Computed values

Within HSE06, Tl₃ErI₆ (#5) (remark: 4f levels left out) is found to have a calculated band-gap energy (incl. SOC) of 2.85 eV and a calculated minimum direct band gap with spin-orbit coupling of 3.05 eV.